1. bare W(110), reaction Hf(NMe2)4 → C8H23HfN4* + H* (by C-H scission; Hf(NMe2)4 = tetrakis(dimethylamido)hafnium) at a full inhibitor layer of benzenethiol (bound by PhSH → C6H5S* + ½ H2; 2.0 per nm²), less one molecule per cell,, 1.48 nm² cell: optB88-vdW//r2SCAN+rVV10 (remark: not checked against measurements) ETS relative to the separated reactants -1.37 eV, activation energy from the adsorbed state 0.58 eV, ΔE‡ shift of the TS level by the inhibitor (inhibited − uninhibited, best site on each) 1.55 eV, E(adsorbed products) − E(separated reactants) -2.06 eV
2. clean Ru(0001), reaction CoCp2 → C10H9Co* + H* (by C-H scission; CoCp2 = bis(cyclopentadienyl)cobalt) at a full inhibitor layer of aniline (bound by aniline → C6H6N* + ½ H2; 1.9 per nm²), 1.57 nm² supercell: rev-vdW-DF2//r2SCAN+rVV10 (remark: not checked against measurements) ETS relative to the separated reactants -0.72 eV, activation energy from the adsorbed state 0.24 eV, ΔE‡ shift of the TS level by the inhibitor (inhibited − uninhibited, best site on each) 0.72 eV, E(adsorbed products) − E(separated reactants) -1.53 eV
3. clean TiN(100) surface, reaction Mo(CO)6 → Mo(CO)5* + CO* at a full inhibitor layer of methanethiol (bound by MeSH → CH3S* + ½ H2; 6.2 per nm²), 1.78 nm² supercell: rev-vdW-DF2//r2SCAN+rVV10 (remark: not checked against measurements; from a constrained structure, not a true saddle) ETS relative to the separated reactants 3.25 eV, activation energy from the adsorbed state 3.58 eV, ΔE‡ shift of the TS level by the inhibitor (inhibited − uninhibited, best site on each) 3.83 eV
4. amorphous HfO2 film surface with an areal OH density of 6.7/nm², reaction O-H* + HfCl4 → O-HfCl3* + HCl at a full inhibitor layer of butanoic acid (bound by nPrCOOH + OH* → C4H7O2* + H2O; 5.0 per nm²), 1.19 nm² supercell: rev-vdW-DF2//r2SCAN+rVV10 (remark: not checked against measurements; a lower path may exist; from a constrained structure, not a true saddle; one patch of a glass that a learned potential made) ETS relative to the separated reactants 2.98 eV, activation energy from the adsorbed state 3.39 eV, ΔE‡ shift of the TS level by the inhibitor (inhibited − uninhibited, best site on each) 4.29 eV
5. bare Cu(111), reaction HfCp(NMe2)3 → Hf(C5H5)(NMe2)2* + NMe2* (HfCp(NMe2)3 = (cyclopentadienyl)tris(dimethylamido)hafnium) at a full inhibitor layer of butanoic acid (bound by nPrCOOH → C4H7O2* + ½ H2; 6.1 per nm²), less one molecule per cell,, 1.48 nm² cell: optB88-vdW//r2SCAN+rVV10 (remark: not checked against measurements; a higher saddle may lie on the way; a surface atom is drawn up, over an unknown barrier; an unconfirmed saddle) ETS relative to the separated reactants 2.14 eV, activation energy from the adsorbed state 2.98 eV, ΔE‡ shift of the TS level by the inhibitor (inhibited − uninhibited, best site on each) 2.54 eV